DFT results

C10H8Cl2CuI2N2 in P-1 (+1% uniaxial strain along [100]) was studied in PBEsol+SOC, where its largest spin moment on one atom equals 0.499 μB and its largest orbital moment on one atom, in size equals 0.030 μB.